Calculated properties

Formula & Space group & Case & Method & Remark & Result \\
\hline
Cu$_2$GeS$_2$Te & Imm2, No. 44 & As$_\text{S}$ defect, 1 of 10 replaced & LDA & doubtful: it includes the strain energy of another functional's geometry & substitution energy 1.6 eV \\
Hf3Ti4C7 & R-3m & - & r2SCAN+SOC & - & density of states within about 0.4 eV of the Fermi level 0.141 states/eV per atom \\
Sn$_2$Si$_3$C$_2$Ge$_3$ & C2, No. 5 & - & HSE06 & - & computed widest gap near the Fermi level 0.548 eV; computed gap between filled and empty levels 0.548 eV \\
SrScAgTe$_3$ & P2$_1$/m, No. 11 & - & AM05 & - & computed band gap 0.4 eV \\
BiSbSeTe$_2$ & R$\bar{3}$m, No. 166 & 2D form, 1 ML & r2SCAN+D3(BJ) & - & formation energy -0.2 eV per atom \\
Ca4PtAu & P4/mmm & (101) surface, 12.1 Å film & HSE06 & - & density of states within about 0.2 eV of the Fermi level 0.300 states/eV per atom \\
Hf$_8$Al$_3$GaS$_2$ & P1, No. 1 & - & r2SCAN & - & volume 19 Å³ per atom \\
IrAl3 & P63/mmc & - & r2SCAN & - & density of states within about 0.2 eV of the Fermi level 0.205 states/eV per atom \\